compound, case, method, remark, result
GeCl4 on a free-standing MoS2 monolayer, 0.72 intact molecules per nm², HSE06-D3//r2SCAN+rVV10, not checked against measurements, E_ads (negative for stable adsorption) -0.64 eV
MoOCl4 on Cl-precovered Mo(110) (5.3 Cl/nm²), 1.12 nm² of surface per periodic cell, optB88-vdW//rev-vdW-DF2, "the same calculation in rev-vdW-DF2 missed its lab check on clean surfaces; the layer rearranges into a higher form than its reference, and a lower one may exist; it may split as it lands", adsorption energy (negative values indicate binding) -4.48 eV
"SiCl4 on Cl-terminated Si0.5Ge0.5(100)-(2×1), with one Cl per dimer atom", 0.82 intact molecules per nm², RPA+rSE@PBEsol//r2SCAN+rVV10, not checked against measurements; one random arrangement of the alloy, E_ads (negative for stable adsorption) -0.29 eV
"HfI4 adsorbed on bare θ-TaN(0001), ending in Ta", "coverage 1.12 per nm², intact", rev-vdW-DF2, "the same calculation in r2SCAN+rVV10 missed its lab check; partly dissociated, with a bond stretched by over 18%; the surface is metastable, as it has a lower form", E_ads (negative for stable adsorption) -5.73 eV
"MoO2Cl2 adsorbed on Si(100)-(2×1), with one OH and one H on each dimer, and every OH on the same side of the row", "coverage 0.85 per nm², intact", ωB97M-V//r2SCAN+rVV10, "not checked against measurements; at best metastable, as a reacted form is lower in r2SCAN+rVV10", E_ads (negative for stable adsorption) -0.96 eV
EtCpH* on Ru(10-11), EtCpH: 1-ethylcyclopentadiene, r2SCAN+rVV10//rev-vdW-DF2, the same calculation in rev-vdW-DF2 missed its lab check, adsorption energy (negative values indicate binding) -3.35 eV; ΔE_form (ref. CH4(g) and H2(g)) 4.68 eV
"AlMeCl2 adsorbed on bare Ge(100), with buckled dimers (p(2×2))", "coverage 0.78 per nm², intact", rev-vdW-DF2//r2SCAN+rVV10, "the same calculation in r2SCAN+rVV10 missed its lab check; counts from the monomer, though the vapour can be largely dimers", E_ads (negative for stable adsorption) -1.42 eV
MoCl5 adsorbed on amorphous SiO2 with 4.1 Si-CH3 per nm², "coverage 0.69 per nm², intact", ωB97M-V//r2SCAN+rVV10, "not checked against measurements; one small patch, and a learned potential made the glass", E_ads (negative for stable adsorption) -0.61 eV
"SiMe3Cl adsorbed on Co(0001), with a full layer of H in fcc hollows", "coverage 1.19 per nm², intact", r2SCAN+rVV10, not checked against measurements, E_ads (negative for stable adsorption) -0.41 eV
BF3 on an a-Al2O3 slab with a surface density of 7.2 F per nm², 0.90 intact molecules per nm², r2SCAN+rVV10, "not checked against measurements; one small patch, and a learned potential made the glass; the surface is metastable, as it has a lower form; a bond of the surface opens", E_ads (negative for stable adsorption) -1.46 eV
NH2 adsorbed on fluorinated monoclinic HfO2(001) with 7.6 bridging F per nm², 0.95 intact molecules per nm², ωB97M-V//r2SCAN+rVV10, "not checked against measurements; one of several forms of this termination; the surface is metastable, as it has a lower form", E_ads (negative for stable adsorption) -1.34 eV
N2O adsorbed on TiN(111) terminated by a NH monolayer that continues the N sublattice, 1.08 intact molecules per nm², r2SCAN+rVV10, not checked against measurements; an idealized termination, E_ads (negative for stable adsorption) -0.19 eV